Calculated properties

crystal & system & method & remark & result \\
\hline
amorphous SiO2 with 4.1 OH per nm² & reaction O-H* + Ru(EtCp)2 → O-Ru(EtCp)* + EtCpH (Ru(EtCp)2 = bis(ethylcyclopentadienyl)ruthenium) at a full inhibitor layer of trimethoxy(phenyl)silane (bound by SiPh(OMe)3 + H* → SiC8H11O2* + CH4O; 2.1 per nm²), 1.45 nm² cell, gas at 10 Pa & transition-state theory on optB88-vdW//r2SCAN+rVV10 & not checked against measurements; one patch of a glass that a learned potential made; the slab has a lower form; with estimated vibrations & Arrhenius activation energy of the reaction from the adsorbed state at 250 °C 2.70 eV; log10 of the forward rate constant from the adsorbed state (s⁻¹) at 250 °C -15.0; log10 of the back-reaction rate constant in s⁻¹ at 250 °C 4.7; E$_a$,des of the gaseous product at 250 °C (Arrhenius) 0.61 eV; 250 °C desorption rate constant of the gaseous product, as log10(k/s⁻¹) 11.8; log10 of the reactive sticking probability at 250 °C -25.0 \\
amorphous Si$_3$N$_4$ surface with 4.3 F atoms and 4.3 NH groups per nm² & reaction N-H* + MoF6 → N-MoF5* + HF, 1.16 nm² cell, gas at 10 Pa & transition-state theory on r2SCAN+rVV10 & this method missed its lab check on sticking probabilities; its edge-sharing tetrahedra may be unusually reactive; one patch of a glass that a learned potential made; the slab has a lower form; with estimated vibrations & Arrhenius activation energy of the reaction from the adsorbed state at 250 °C 0.94 eV; log10(A / s⁻¹) for the reaction from the adsorbed state at 250 °C 13.5; log10 of the forward rate constant from the adsorbed state (s⁻¹) at 250 °C 4.5; log10 of the back-reaction rate constant in s⁻¹ at 250 °C 5.1; log10 of the reactive sticking probability at 250 °C -8.2 \\
clean ruthenium (0001) surface & reaction [C4H9S]* + HfI4 → I* + [C4H9S]HfI3 at a full inhibitor layer of butanethiol (bound by BuSH → C4H9S* + ½ H2; 5.7 per nm²), less one molecule per cell,, 1.57 nm² cell, gas at 10 Pa & transition-state theory on rev-vdW-DF2//r2SCAN+rVV10 & not checked against measurements; a lower path may exist; from a constrained structure, not a true saddle; the top may be a constrained point on the way into the layer; with estimated vibrations & Arrhenius activation energy of the reaction from the adsorbed state at 250 °C 1.92 eV; log10 of the forward rate constant from the adsorbed state (s⁻¹) at 250 °C -5.7; log10 of the reactive sticking probability at 250 °C -18.4 \\